Computed values

* hydroxyl-terminated α-Al2O3(0001) at a bridging OH coverage of 15.3 nm⁻², C atom (in C4H10AlO3; bonded to 2 H, C and Al; one of 2 alike) of the adsorbed product of the step O-AlEt2* + O3 → O-AlEt(CH2CH2-OOOH)* (earlier: AlEt3 monomer binds at O-H and loses Et as C2H6), surface coverage 0.73 nm⁻²: r2SCAN on r2SCAN+rVV10 geometries (remark: the product may have lower forms) atoms-in-molecules (AIM) charge on C in the ground state -0.63 e, Bader atomic charge q(C) in the core-hole final state, hole charge counted -1.28 e, gain in QTAIM electron population of the adsorbate due to the core hole (exaggerates the charge transfer) 0.11, difference between the highest and lowest initial-state C 1s shifts of like atoms 0.16 eV